Computed values

amorphous Al19Te81 oxide / r2SCAN meta-GGA (remark: a learned potential made the glass) / zero-frequency dielectric constant 18.4